{"formula": "Pb₂SnTiO₆", "sg": "P4/mmm, no. 123", "case": "at a pressure of 12 GPa", "xc": "CHGNet 0.3.0 (machine-learned potential)", "volume [Å³/atom]": 12.5}